Computed values

1. ZnSnSb2 [R3m], (11-20) facet, film thickness 4.4 Å: PBEsol mean distance to the nearest neighbour 2.657 Å, distance between the film's outermost nuclei 3.020 Å, shortest distance between two atoms 2.591 Å